DFT results

At the r2SCAN meta-GGA level, tetragonal Au2 Pt1 Zn1 [No. 119] shows a lowest zone-center optical phonon frequency (negative if imaginary) of 78.96 cm⁻¹.

At the DFT (PBEsol) level, BaSrZn2In2 [P-3m1] shows an elastic stiffness coefficient c33 of 44.38 GPa, an elastic stiffness coefficient c44 of 19.93 GPa, a Poisson's ratio (Hill) of 0.238, a polycrystalline longitudinal sound velocity of 3.455 km s⁻¹, a polycrystalline shear wave velocity of 2.024 km s⁻¹ and a Debye temperature derived from elastic moduli of 220.4 K.